First-principles data

Crystal & Space group & Case & Functional & Remark & B_0 [GPa] & lab value \\
\hline
hcp Au & P63/mmc, no. 194 & - & SevenNet-l3i5 (machine-learned potential) & - & 136 & Au (Fm-3m): bulk modulus = 173.2 GPa (300 K) \\
tetragonal MgTaPtAu & P4mm, no. 99 & 1 + 1 superlattice & MACE-MPA-0 (machine-learned potential) & - & 135 & - \\
Ag2BiSb & Pmma & 1 + 1 superlattice & PET-OMAD-S (machine-learned potential) & doubtful: it relaxed to a cell whose proportions differ from the given one's by over 8% & 72 & - \\
orthorhombic ordered Hf0.5Ti0.5Cr2 & Pmma, no. 51 & 2 + 2 superlattice & DFT-PBEsol & - & 209 & - \\